First-principles data

1. PH3 adsorbed on bare Al(111), coverage 0.91 per nm², intact: r2SCAN+rVV10 adsorbate-induced work-function shift, Δφ -0.62 eV
2. CO adsorbate on the clean (0001) surface of titanium, coverage 0.84 per nm², intact: r2SCAN+rVV10 (remark: the slab's magnetism is unchecked; the slab's magnetism is probably much exaggerated) adsorbate-induced work-function shift, Δφ 0.10 eV, magnitude of the net Hirshfeld spin moment on the adsorbate 0.03 Bohr magnetons
3. Al(CH3CH(CH2)CH3)(acac) adsorbed on Al/Sc-terminated Al3Sc(111), acac: acetylacetonate: rev-vdW-DF2 work-function difference between the surface with and without the adsorbate, one adsorbate per 2.03 nm² -0.53 eV, top harmonic vibrational frequency of the adsorbed species 3065 cm-1